We ran rSCAN on Se5S3 (P1) (remark: doubtful: it includes the strain energy of another functional's geometry) and found that its ΔE_mix vs. C2221 S and C2221 Se is 22.39 meV/atom. We ran RPA@r2SCAN on SeS3 (P1) and found that its ΔE_mix vs. C2221 S and C2221 Se is 13.83 meV/atom.